DFT results

alpha-gallium mononitride, Na substitutional on Ga, charge +1, spin 3/2, about C3v symmetry, nucleus: Na with 4 N at 2.22 to 2.23 Å, part of the defect, 2.23 Å from the atom with the most spin by PBEsol on HSE06 geometries (remark: the isotropic part lacks core polarization) -> ²³Na isotropic hyperfine coupling constant -13.6 MHz, anisotropic ²³Na hyperfine constant b (A∥ = a + 2b) -1.27 MHz
Ru (0001), bare, reaction HfCl4 → HfCl3* + Cl* at a full inhibitor layer of (dimethylamino)trimethylsilane (bound by SiMe3(NMe2) → SiC5H14N* + ½ H2; 1.9 per nm²), less one molecule per cell,, 1.57 nm² slab cell, gas phase at 10 Pa by transition-state theory on rev-vdW-DF2//r²SCAN+rVV10 (remark: not checked against measurements; with estimated vibrations) -> Arrhenius activation energy at 250 °C, relative to the adsorbed state 0.72 eV, common logarithm of the forward reaction rate coefficient (per second, from the adsorbed state) at 250 °C 6.2, log10 of the back-reaction rate constant in s⁻¹ at 250 °C 8.3, log10 of the site-normalised forward rate (s⁻¹) at 250 °C, reverse step neglected 4.1